{"compound": "a Si dangling bond (backed by three Si) near the interface of SiO2 on Si(001)", "system": "0.7 Å into the Si from interface 2, total charge -1, reaction: Si-H + H in a bond of the channel → bare Si + H2", "method": "HSE06 + transition-state theory with a kT/h prefactor", "remark": "one path at one site in one model; the bonds that change differ from those named; this method missed its lab check", "log10 of the zero-point-corrected forward rate per second (at 125 °C)": 3.5, "log10 of the zero-point-corrected forward rate per second (at 400 °C)": 7.6, "log10 of the zero-point-corrected reverse rate per second (at 125 °C)": 0.3, "log10 of the zero-point-corrected reverse rate per second (at 400 °C)": 5.7}
{"compound": "SiO2 layer on Si0.5Ge0.5(001) strained to match silicon in-plane", "system": "Si dangling bond (backed by two Si and one Ge, a centre of the Pb family) near the interface, 0.9 Å into the Si0.5Ge0.5 from interface 1, total charge 0, reaction: Si-H + HF → Si-F + H2", "method": "HISS + transition-state theory with a kT/h prefactor", "remark": "one path at one site in one model; not checked against measurements", "log10 of the zero-point-corrected forward rate per second (at 125 °C)": -7.6, "log10 of the zero-point-corrected forward rate per second (at 400 °C)": 1.0}